Computed values

| crystal | system | method | remark | result |
|---|---|---|---|---|
| single gas-phase pair of neutral N and Nb atoms | lowest state found, a positive value means Nb is the positive end of the dipole | scalar-relativistic r2SCAN | - | dipole moment at R = 0.45 Å 0.56 D; dipole moment at R = 0.5 Å 0.17 D; dipole moment at R = 0.6 Å -0.31 D; dipole moment at R = 0.7 Å 0.66 D; dipole moment at R = 0.8 Å 0.98 D; dipole moment at R = 0.9 Å 1.05 D |
| Si(100)-(2×1):H with one H on each dimer atom | etch step (*Ge)(*Si)(*SiH)SiH + HCl(g) → (*Si)(*SiH)SiHCl + *GeH (HCl breaking the Si-Ge back bond; Ge in place of one of the site's Si neighbours), lateral cell area of 1.18 nm² | transition-state theory on RPBE//r2SCAN+rVV10 | r2SCAN+rVV10 missed its lab check on barriers; a lower path may exist | base-10 logarithm of the forward rate per unoccupied site in s⁻¹, from the gas at 1 Torr, 25 °C -25.9; base-10 logarithm of the forward rate per unoccupied site in s⁻¹, from the gas at 1 Torr, 250 °C -13.4; base-10 logarithm of the forward rate per unoccupied site in s⁻¹, from the gas at 1 Torr, 600 °C -6.7 |